Within DFT-r2SCAN, amorphous HfO2-TiO2-Al2O3 (molar ratio 55.7:35:9.3) (remark: a learned potential made the glass) is found to have a static dielectric constant of 19.8.

Within DFT-r2SCAN, amorphous HfO2-TiO2-SiO2 (molar ratio 70:23:7) (remark: a learned potential made the glass) is found to have a static dielectric constant of 19.8.

amorphous SiO2-K2O (molar ratio 87.6:12.4) was studied in DFT-r2SCAN (remark: a learned potential made the glass), where its static dielectric constant equals 5.10.

Within DFT-r2SCAN, amorphous SiO2-Na2O-ZrO2 (molar ratio 63.5:17.6:18.8) (remark: a learned potential made the glass) is found to have a static dielectric constant of 7.42.

Within DFT-r2SCAN, amorphous Ga2O3-ZrO2 (molar ratio 70.9:29.1) (remark: a learned potential made the glass) is found to have a static dielectric constant of 13.8.

Within DFT-r2SCAN, amorphous Zn73Hf19In8 oxide (remark: a learned potential made the glass) is found to have a static dielectric constant of 14.6.

amorphous Ta2O5-ZrO2-HfO2-TiO2 (molar ratio 25:37.5:22.5:15) was studied in DFT-r2SCAN (remark: a learned potential made the glass), where its static dielectric constant equals 20.0.

Within DFT-r2SCAN, amorphous SiO2-B2O3 (molar ratio 81.7:18.3) (remark: a learned potential made the glass) is found to have a static dielectric constant of 3.66.

Within DFT-r2SCAN, amorphous SiO2-B2O3 (molar ratio 75:25) (remark: a learned potential made the glass) is found to have a static dielectric constant of 3.63.

Within DFT-r2SCAN, amorphous HfO2-SiO2-Al2O3 (molar ratio 46:39.1:14.9) (remark: a learned potential made the glass) is found to have a static dielectric constant of 9.53.

amorphous Hf82Y10La8 oxide was studied in DFT-r2SCAN (remark: a learned potential made the glass), where its static dielectric constant equals 20.3.

amorphous Ta2O5-HfO2 (molar ratio 44.9:55.1) was studied in DFT-r2SCAN (remark: a learned potential made the glass), where its static dielectric constant equals 18.0.

amorphous SnO2-In2O3-HfO2 (molar ratio 72.6:11.7:15.6) was studied in DFT-r2SCAN (remark: a learned potential made the glass), where its static dielectric constant equals 16.2.

Within DFT-r2SCAN, amorphous SnO2-ZnO-MgO-WO3 (molar ratio 59:25:10:6) (remark: a learned potential made the glass) is found to have a static dielectric constant of 15.0.

amorphous SnO2-ZnO-In2O3 (38.9 mol% ZnO and 11.1 mol% In2O3, balance SnO2) was studied in DFT-r2SCAN (remark: a learned potential made the glass), where its static dielectric constant equals 14.2.

amorphous SiO2-MgO-Al2O3 (molar ratio 57.7:39.2:3.1) was studied in DFT-r2SCAN (remark: a learned potential made the glass), where its static dielectric constant equals 6.94.